Calculated properties

bare C54-TiSi2(001) surface relative to amorphous SiO2 (OH density 4.1 nm⁻²), initial uptake of dimethylbis(methylcyclopentadienyl)hafnium with no inhibitor, precursor supplied at 10 Pa / transition-state theory on optB88-vdW//r²SCAN+rVV10 (no better than guessing on published processes) (remark: r2SCAN+rVV10 missed its lab check on sticking probabilities; first steps on ideal surfaces, not a film's selectivity; one patch of a glass that a learned potential made; the slab has a lower form; this approach missed its lab check on selectivity; uptake on TiSi2(001) may be too high) / log10 of the uptake rate on TiSi2(001) over that on SiO2 (150 °C) 0.0 / log10 of the uptake rate on TiSi2(001) over that on SiO2 (250 °C) 0.0 / log10 of the uptake rate on TiSi2(001) over that on SiO2 (350 °C) 0.3